formula	system	method	surface energy [J/m²]
D024 Ni3Ti	(0001) slab, t_film = 18.5 Å	PBEsol	2.43